- CoPt2Sc in P4/mmm: r2SCAN permittivity at 633 nm (ε1) 16, permittivity at 633 nm (ε2) 27
- Ca3Ga3Mg in Cmcm: r2SCAN permittivity at 633 nm (ε1) -11, permittivity at 633 nm (ε2) 15
- Zr3GeC in Cmcm: r2SCAN permittivity at 633 nm (ε1) 5.6, permittivity at 633 nm (ε2) 15
- Al2NiRh in P4/mmm: r2SCAN permittivity at 633 nm (ε1) -2.8, permittivity at 633 nm (ε2) 8.5
- Pd2SnTe in P-6m2: r2SCAN permittivity at 633 nm (ε1) -8.0, permittivity at 633 nm (ε2) 21
- MoRu3 in P63/mmc: r2SCAN permittivity at 633 nm (ε1) 6.0, permittivity at 633 nm (ε2) 43
- Au4Mg5Rh in P4/mmm: r2SCAN permittivity at 633 nm (ε1) -24, permittivity at 633 nm (ε2) 15
- Al5RhY in P4/mmm: r2SCAN permittivity at 633 nm (ε1) 2.7, permittivity at 633 nm (ε2) 22
- Mg2Rh in P-62m: r2SCAN permittivity at 633 nm (ε1) -4.0, permittivity at 633 nm (ε2) 19
- MgZrMn4 in F-43m: r2SCAN permittivity at 633 nm (ε1) -7.1, permittivity at 633 nm (ε2) 23
- AsIrY in I41md: r2SCAN permittivity at 633 nm (ε1) 3.7, permittivity at 633 nm (ε2) 14
- Al3Ca4Pd in Pmm2: r2SCAN permittivity at 633 nm (ε1) -7.7, permittivity at 633 nm (ε2) 12
- La2Ag3ZnAl4 in P-4m2: r2SCAN permittivity at 633 nm (ε1) -0.21, permittivity at 633 nm (ε2) 19
- Zr6PtBi2 in P-62m: r2SCAN permittivity at 633 nm (ε1) 0.56, permittivity at 633 nm (ε2) 22
- CuInPd2Sc4 in R-3m: r2SCAN permittivity at 633 nm (ε1) -0.78, permittivity at 633 nm (ε2) 7.6
- Sc3Ir2Zn in P4/mmm: r2SCAN permittivity at 633 nm (ε1) -5.9, permittivity at 633 nm (ε2) 15
- Bi2In in P21/m: r²SCAN+rVV10 permittivity at 633 nm (ε1) -7.7, permittivity at 633 nm (ε2) 31
- AlB2-type lutetium diboride: r2SCAN permittivity at 633 nm (ε1) 4.0, permittivity at 633 nm (ε2) 8.0
- AuBa2In in P4/mmm: r2SCAN permittivity at 633 nm (ε1) -4.7, permittivity at 633 nm (ε2) 6.0
- Ca5LaTl6 in Cmmm: r2SCAN permittivity at 633 nm (ε1) -9.0, permittivity at 633 nm (ε2) 11
- CoFeIr in I4mm: r2SCAN permittivity at 633 nm (ε1) -2.5, permittivity at 633 nm (ε2) 24
- GaRu2 in I4/mmm: r2SCAN permittivity at 633 nm (ε1) 8.6, permittivity at 633 nm (ε2) 29
- HfZrZn2Ga in Amm2: r2SCAN permittivity at 633 nm (ε1) 3.5, permittivity at 633 nm (ε2) 20
- FeMnNbTa in F-43m: r2SCAN permittivity at 633 nm (ε1) 8.5, permittivity at 633 nm (ε2) 34
- Au3La2PdSi4 in P-4m2: r2SCAN permittivity at 633 nm (ε1) 4.0, permittivity at 633 nm (ε2) 19
- Ba2Pt5Si in I4mm: r2SCAN permittivity at 633 nm (ε1) 1.3, permittivity at 633 nm (ε2) 19
- In3SrY2 in P4/mmm: r2SCAN permittivity at 633 nm (ε1) -4.6, permittivity at 633 nm (ε2) 21
- Pd2Pt3Ti3 in Immm: r2SCAN permittivity at 633 nm (ε1) 9.0, permittivity at 633 nm (ε2) 23
- CuIn2Y in I4/mmm: r2SCAN permittivity at 633 nm (ε1) -5.1, permittivity at 633 nm (ε2) 25
- CuNi3 in I4/mmm: r2SCAN permittivity at 633 nm (ε1) -13, permittivity at 633 nm (ε2) 18
- Au4Ga2Zn in R-3m: r2SCAN permittivity at 633 nm (ε1) -14, permittivity at 633 nm (ε2) 16
- GaNi2Si3 in C2221: r2SCAN permittivity at 633 nm (ε1) 8.4, permittivity at 633 nm (ε2) 19